Calculated properties

ReF<sub>4</sub> (rhenium tetrafluoride) (P4<sub>2</sub>/mnm)
functional: r2SCAN+rVV10
mass density: 6.75 g/cm3
decomposition energy (negative if stable): 118 meV/atom
cohesive energy per atom: 4.47 eV per atom
expt.: ReF4 (tetragonal): density = 7.49 g/cm³ (298 K)

EuMg<sub>2</sub> (P6/mmm)
functional: DFT-PBE
mass density: 3.84 g/cm3
decomposition energy (negative if stable): 51 meV/atom
cohesive energy per atom: 1.72 eV per atom
N(E<sub>F</sub>): 1.02 per eV per atom